Simulation summary

| Formula | Symmetry | Case | Theory | Result |
|---|---|---|---|---|
| Ba4RhSbO8 | Cmmm | - | DFT-r2SCAN | rms displacement along one axis at 0 K (Ba) 0.035 Å; rms displacement along one axis at 0 K (Rh) 0.030 Å; rms displacement along one axis at 0 K (Sb) 0.028 Å; rms displacement along one axis at 0 K (O) 0.061 Å |
| LaPdSb2 | P4/nmm, tetragonal | - | PBEsol + spin-orbit coupling | resistivity rise at 300 K 0.34 % per K; resistivity at 77 K 24 μΩ cm; resistivity of 8nm wire along best of three axes at 300 K 100 μΩ cm; current weighted mean free path at 300 K 2.4 nm; Drude lifetime at 300 K 3.7 fs; electronic thermal conductivity by Wiedemann Franz at 300 K 6.9 W/(m K) |
| Ba2InAsS5 | Cmc2_1, orthorhombic | mobile holes (h⁺) | HSE06 + spin-orbit coupling | Seebeck coefficient at 300 K (doping 1e+18 per cm³) 589 μV/K; Seebeck coefficient at 300 K (doping 1e+19 per cm³) 391 μV/K; Seebeck coefficient at 300 K (doping 1e+20 per cm³) 197 μV/K; Seebeck coefficient at 300 K (doping 1e+21 per cm³) 38 μV/K |
| sodium tripolyphosphate (Na5P3O10) | C2/c, monoclinic | mobile electrons | r2SCAN + spin-orbit coupling | highest power factor over relaxation time (300 K) 3.0 ×10¹⁰ W/(m K² s); highest power factor over relaxation time (600 K) 8.4 ×10¹⁰ W/(m K² s); highest power factor over relaxation time (900 K) 14 ×10¹⁰ W/(m K² s) |